HfGeO4 (I41/a) was studied in G0W0 with the Bethe-Salpeter equation (from r2SCAN), where its energy of the lowest-lying direct excitonic state at the G₀W₀+BSE level equals 6.42 eV and its computed electron–hole binding energy counted in the optical gap E_opt equals 0.55 eV.